Simulation summary

Within rev-vdW-DF2 on r²SCAN+rVV10 geometries, the reaction Si-O + HBr → Si-Br + H-O of one molecule with one Si-O bond in amorphous SiO2 of ordinary density, built by bond switching (at one 1.6 Å bond picked as typical, with the attacked Si bonded to 4 O, and the leaving O to 2 Si at an angle of 147° to the bond) (remark: not checked against measurements; the glass is a bond-switching model) is found to have a reactant complex energy with respect to the isolated molecule and the empty glass of 0.13 eV.
The reaction La-O + NH3 → La-NH2 + H-O of one molecule with one La-O bond in a-La2O3 (at one 2.34 Å bond picked as typical, with the attacked La bonded to 7 O, and the leaving O to 4 La at angles of 96°, 102° and 102° to the bond) was studied in rev-vdW-DF2 on r²SCAN+rVV10 geometries (remark: not checked against measurements; a learned potential made the glass; other bonds change too; the search is unsure in glasses with a metal), where its reactant complex energy with respect to the isolated molecule and the empty glass equals -0.06 eV.
Within r²SCAN+rVV10, the reaction La-O + CH3OH → La-OCH3 + H-O of one molecule with one La-O bond in a-LaAlO3 (at one 2.64 Å bond picked as typical, with the attacked La bonded to 7 O, and the leaving O to 2 Al and 1 La at angles of 92° and 113° to the bond) (remark: not checked against measurements; a learned potential made the glass; other bonds change too; the search is unsure in glasses with a metal) is found to have a reactant complex energy with respect to the isolated molecule and the empty glass of 1.69 eV.
Within r²SCAN on r²SCAN+rVV10 geometries, the reaction As-As + HCl → As-Cl + H-As of one molecule with one As-As bond in a-As2Se3 (at one 2.53 Å bond picked for a low product, with the attacked As bonded to 2 Se and 1 As, and the leaving As to 1 Se and 2 As at angles of 85° and 95° to the bond) (remark: not checked against measurements; a learned potential made the glass) is found to have a reactant complex energy with respect to the isolated molecule and the empty glass of 0.31 eV.
Within PBE0-D3(BJ) on r²SCAN+rVV10 geometries, the reaction Si-O + H2S → Si-SH + H-O of one molecule with one Si-O bond in phosphorus-doped oxide (PSG) with 1 P per 8 Si (Si32P4O74 cell) (at one 1.63 Å bond picked for a low transition state, with the attacked Si bonded to 4 O, and the leaving O to 2 Si at an angle of 127° to the bond) (remark: not checked against measurements; the glass is a bond-switching model) is found to have a reactant complex energy with respect to the isolated molecule and the empty glass of -0.35 eV.
The reaction Ga-O + NH3 → Ga-NH2 + H-O of one molecule with one Ga-O bond in a-Ga2O3 (at one 1.79 Å bond picked for a low transition state and for a low product, with the attacked Ga bonded to 4 O, and the leaving O to 2 Ga at an angle of 103° to the bond) was studied in r²SCAN on r²SCAN+rVV10 geometries (remark: not checked against measurements; a learned potential made the glass; other bonds change too; the search is unsure in glasses with a metal; includes a lasting rearrangement of the glass), where its reactant complex energy with respect to the isolated molecule and the empty glass equals -0.84 eV.
Within rev-vdW-DF2 on r²SCAN+rVV10 geometries, the reaction Al-O + NH3 → Al-NH2 + H-O of one molecule with one Al-O bond in a-Al3O3N (at one 1.98 Å bond picked for a low transition state, with the attacked Al bonded to 4 O and 1 N, and the leaving O to 3 Al at angles of 89° and 138° to the bond) (remark: not checked against measurements; a learned potential made the glass; other bonds change too; the search is unsure in glasses with a metal) is found to have a reactant complex energy with respect to the isolated molecule and the empty glass of 0.67 eV.
The reaction B-N + CH3OH → B-OCH3 + H-N of one molecule with one B-N bond in amorphous SiBCN (hydrogen content 8 at.%, cell composition Si28B24N54C8H10) (at one 1.46 Å bond picked for a low transition state, with the attacked B bonded to 2 N and 1 C, and the leaving N to 1 B and 2 Si at angles of 109° and 114° to the bond) was studied in r²SCAN on r²SCAN+rVV10 geometries (remark: not checked against measurements; the glass is a bond-switching model; this glass's gap and easiest reactions may be those of defects), where its reactant complex energy with respect to the isolated molecule and the empty glass equals -0.27 eV.